Computed values

Calculations on ScInGaN3 (C2/m) (on the lattice of ScInAlN3) with LDA yield a mean nearest-neighbour distance of 2.113 angstrom and an average distance from the Ga site to its 6 nearest neighbors of 2.169 angstrom.